DFT results

With r²SCAN+rVV10, we obtain for the band of the rock of CH3 bonded to C (mixed with the C-C stretch of CH3 bonded to C; rock of CH2 bonded to C and N; the 2nd highest in wavenumber of 7 such; 6 modes per cell) at the reacting site after the step O-H* + Hf(NEt2)4 → O-Hf(NEt2)3* + HNEt2 on α-cristobalite SiO2(101) with 4.9 single silanols per nm² (1.6 nm² cell) (remark: not checked against measurements; the product may have lower forms) an infrared band strength per cell for out-of-plane polarisation of 57 km/mol.
Calculations on the band of the rock of CH3 bonded to C (the 2nd highest in wavenumber of 3 such; 2 modes per cell) at the reacting site before the step O-SiH2(NHtBu)* + H2O → O-SiH2(OH)* + tBuNH2 (earlier: SiH2(NHtBu)2 binds at O-H and loses NHtBu as tBuNH2) on a-InGaZnO4 surface at a coverage of 6.9 OH/nm² (1.2 nm² supercell) with r²SCAN+rVV10 (remark: not checked against measurements; one small patch, and a learned potential made the glass) yield an infrared band strength per cell for out-of-plane polarisation of 1.6 km/mol.
Calculations on the band of the C-C stretch of CH bonded to two C and Ru (the higher in wavenumber of 2 such; 2 modes per cell) at the reacting site after the step RuCp2 → Ru(C5H5)* + C5H5* on adsorbate-free Ir(111) (1.0 nm² supercell) with rev-vdW-DF2 (remark: not checked against measurements; the product may have lower forms) yield an infrared band strength per cell for out-of-plane polarisation of 0.3 km/mol.
Calculations on the band of the symmetric C-H stretch of CH3 bonded to Si (3 modes per cell) at the reacting site after the step SiMe3(NMe2) → SiMe3* + NMe2* on bare (010) surface of β-Ga2O3 (1.4 nm² supercell) with GGA-PBEsol (remark: not checked against measurements; the product may have lower forms; rough, from few k-points) yield an IR band intensity per simulation cell (sum over both field directions parallel to the surface) of 97 km/mol.
Calculations on the band of the O-H stretch of weakly hydrogen-bonded OH bonded to two Al (the 3rd highest in wavenumber of 3 such; one mode per cell) at the reacting site after the step Ru(dmbd)(CO)3 → Ru(dmbd)(CO)2* + CO (dmbd = 2,3-dimethylbutadiene) on hydroxylated α-Al2O3(0001), with 15.3 bridging OH per nm² (1.4 nm² cell) with rev-vdW-DF2 (remark: not checked against measurements; the product may have lower forms) yield an infrared band strength per cell for out-of-plane polarisation of 160 km/mol.
Calculations on the band of the bend of CH bonded to two C and Ru (mixed with the wag of CH2 bonded to two C; the 3rd highest in wavenumber of 7 such; 2 modes per cell) at the reacting site after the step Ru(chd)(CO)3 → Ru(chd)(CO)2* + CO (chd = 1,3-cyclohexadiene) on β-Si3N4(0001) with 6.0 NH2/nm² and 6.0 NH/nm² (1.5 nm² supercell) with rev-vdW-DF2 (remark: not checked against measurements; the product may have lower forms) yield an infrared band strength per cell for out-of-plane polarisation of 0.0 km/mol.
Calculations on the band of the bend of SiH bonded to three Si (4 modes per cell) beside the reacting site before the step SiH2Cl2(g) → SiH2Cl* + Cl* (at two bonded surface atoms (bare Si and bare Si)) on otherwise H-terminated Si(110) (1.3 nm² supercell) with rev-vdW-DF2 (remark: not checked against measurements) yield an infrared band strength per cell for out-of-plane polarisation of 2.3 km/mol.
Calculations on the band of the symmetric N-C stretch of CH3 bonded to N (mixed with the Si-O stretch of O bonded to two Hf and Si; the higher in wavenumber of 2 such; one mode per cell) at the reacting site after the step SiMe2(NMe2)2 → SiMe2(NMe2)* + NMe2* on bare m-HfO2(-111) (1.3 nm² supercell) with GGA-PBEsol (remark: not checked against measurements; the product may have lower forms) yield an infrared band strength per cell for out-of-plane polarisation of 63 km/mol.